{"compound": "MoTe2 (molybdenum ditelluride)", "space_group": "P21/m, monoclinic", "system": "+1% [010] uniaxial strain", "method": "DFT (LDA)", "density of states within about 0.4 eV of the Fermi level [states/eV per atom]": 0.373}
{"compound": "Cr3Mn3As2", "space_group": "C2, monoclinic", "method": "DFT-PBE", "net magnetic moment [μB/atom]": 0.16}
{"compound": "Mg6S5Se", "space_group": "P3m1, trigonal", "method": "DFT (LDA)", "formation energy [eV/atom]": -1.47}
{"compound": "CuSbF2Cl2", "space_group": "Pmn21, orthorhombic", "method": "PBE+D3(BJ)", "mean electron effective mass [m_e]": 0.65}